First-principles data

Task: estimate the r²SCAN result for MgAu6In [Amm2].
Answer: absorption cross section per unit volume of a small sphere in water from 400 to 700 nm 25 μm²/μm³ and absorption cross section per unit volume of a small sphere in water from 700 to 1350 nm 1.5 μm²/μm³